First-principles data

| Formula | Case | Theory | Remark | Shortest edge of the pseudocubic cell [Å] | Middle edge of the pseudocubic cell [Å] | Longest edge of the pseudocubic cell [Å] |
|---|---|---|---|---|---|---|
| Ba-doped m-ZrO2 (P21/c), 3.12 cat% Ba, with 1.56% compensating O vacancies | stress-free, one quasi-random Zr31BaO63 cell | HSE | not checked against measurements | 5.153 | 5.227 | 5.330 |
| P42/nmc tetragonal ZrO2, Fe on 18.8% of cation sites, compensating O vacancies on 4.69% of O sites | stress-free, one quasi-random Zr26Fe6O61 cell | r²SCAN | not checked against measurements; the tetragonal cell is distorted, and is tetragonal only on average; an electronic state is unsure | 5.066 | 5.086 | 5.162 |
| Hf0.5Zr0.5O2 in the tetragonal P42/nmc structure with Al replacing 12.5% of the cations and F replacing 6.25% of the anions | stress-free, one quasi-random Hf14Zr14Al4O60F4 cell | r²SCAN | not checked against measurements; the tetragonal cell is distorted, and is tetragonal only on average | 5.011 | 5.071 | 5.284 |
| monoclinic (P21/c) HfO2 with uncompensated vacancies on 1.56% of the O sites | clamped to the polar phase's (001) plane at +2% biaxial strain, in its own lowest orientation, Hf32O63 cell | r2SCAN+rVV10 | not checked against measurements | 5.113 | 5.117 | 5.334 |
| Ti-doped antipolar orthorhombic Pbca HfO2 with 9.38% of the cation sites occupied by Ti | stress-free, one quasi-random Hf29Ti3O64 cell | LDA | not checked against measurements | 4.919 | 4.979 | 5.153 |
| polar orthorhombic (Pca21) HfO2 | clamped to the polar phase's (001) plane at +3% biaxial strain, in its own lowest orientation | r²SCAN | not checked against measurements | 4.949 | 5.181 | 5.404 |
| Y-doped polar orthorhombic ZrO2 (Pca2₁) with Y on 6.25% of cation sites and charge-compensating vacancies on 1.56% of O sites | clamped to the polar phase's (001) plane at +1% biaxial strain, in its own lowest orientation, one quasi-random Zr30Y2O63 cell | LDA | not checked against measurements | 5.003 | 5.082 | 5.273 |
| Si-doped antipolar orthorhombic Pbca HfO2 with 6.25% of the cation sites occupied by Si | clamped to the polar phase's (001) plane at 0% biaxial strain, in its own lowest orientation, one quasi-random Hf30Si2O64 cell | LDA | not checked against measurements | 4.948 | 4.963 | 5.207 |
| Al-doped polar orthorhombic Hf0.5Zr0.5O2 (Pca2₁) with Al on 6.25% of cation sites and charge-compensating vacancies on 1.56% of O sites | clamped to the polar phase's (001) plane at +2% biaxial strain, in its own lowest orientation, one quasi-random Hf15Zr15Al2O63 cell | r2SCAN+rVV10 | not checked against measurements | 4.964 | 5.119 | 5.345 |
| tetragonal (P42/nmc) Hf0.5Zr0.5O2 with uncompensated vacancies on 1.56% of the O sites | clamped to the polar phase's (001) plane at 0% biaxial strain, in its own lowest orientation, one quasi-random Hf16Zr16O63 cell | r2SCAN+rVV10 | not checked against measurements | 5.040 | 5.058 | 5.249 |
| tetragonal Hf0.5Zr0.5O2 in P42/nmc with Sc at 6.25% of the cation sites, compensating O vacancies at 1.56% and non-compensating O vacancies at 3.12% of the O sites | stress-free, one quasi-random Hf15Zr15Sc2O61 cell | GGA-PBEsol | not checked against measurements | 5.058 | 5.060 | 5.141 |
| Sc-doped m-Hf0.5Zr0.5O2 (P21/c), 6.25 cat% Sc, with 1.56% compensating O vacancies | clamped to the polar phase's (111) plane at -2% biaxial strain, in its own lowest orientation, one quasi-random Hf15Zr15Sc2O63 cell | r2SCAN+rVV10 | not checked against measurements; the monoclinic phase is strongly distorted | 5.053 | 5.140 | 5.319 |
| ZrO2 + 6.25 at.% Al (cation basis), orthorhombic Pbca, antipolar, with 1.56% of O sites empty to balance the dopant charge | clamped to the polar phase's (111) plane at +1% biaxial strain, in its own lowest orientation, one quasi-random Zr30Al2O63 cell | r²SCAN | not checked against measurements | 5.080 | 5.106 | 5.271 |
| Hf0.5Zr0.5O2 + 6.25 at.% Y (cation basis), orthorhombic Pbca, antipolar, with 1.56% of O sites empty to balance the dopant charge | clamped to the polar phase's (001) plane at -2% biaxial strain, in its own lowest orientation, one quasi-random Hf15Zr15Y2O63 cell | r²SCAN | not checked against measurements | 4.965 | 5.172 | 5.274 |
| polar orthorhombic (Pca21) HfO2 with Ce on 6.25% of the cation sites | clamped to the polar phase's (111) plane at -3% biaxial strain, in its own lowest orientation, one quasi-random Hf30Ce2O64 cell | r²SCAN | not checked against measurements | 5.020 | 5.045 | 5.193 |
| antipolar Pbca polymorph of HfO2 co-substituted with lanthanum (3.12% of metal sites) and gadolinium (3.12% of metal sites) and compensated by oxygen vacancies (1.56% of oxygen sites) | stress-free, one quasi-random Hf30LaGdO63 cell | r2SCAN+rVV10 | not checked against measurements | 5.011 | 5.084 | 5.244 |